First-principles data

r²SCAN predicts that Ti2O3F2 (Immm) has an average volume per atom of 12.8 Å3/atom.

r²SCAN gives tetragonal HfNb2Cu (P4/nmm) an average volume per atom of 17.4 Å3/atom.

rev-vdW-DF2 predicts that cubic Si(CN2)2 (Pn-3m) has an average volume per atom of 21.3 Å3/atom.

r²SCAN predicts that orthorhombic BiSbF6 (Pmn2_1) has an average volume per atom of 14.9 Å3/atom.